First-principles data

[r2SCAN+rVV10] C14H11LiO4 [P-1]: elastic constant (C24) = 2.5 GPa, elastic constant (C25) = 2.3 GPa, elastic constant (C26) = 2.3 GPa, elastic constant (C34) = 8.4 GPa, elastic constant (C35) = -2.2 GPa, elastic constant (C36) = -1.1 GPa
[DFT (r2SCAN)] Cs3In2F9 [P-3m1]: formation energy = -2.9 eV per atom